Calculated properties

DD-r²SCAN run on InP, P on the In site next to substitutional Si on the In site (P_{In}–Si_{In}), minimum-energy configuration at every charge state finished: transition level above valence band (+2/+1) = 0.53 eV, pressure coefficient of the transition level's height above the valence band (+2/+1) = -6 meV/GPa, pressure coefficient of the transition level's depth below the conduction band (+2/+1) = 94 meV/GPa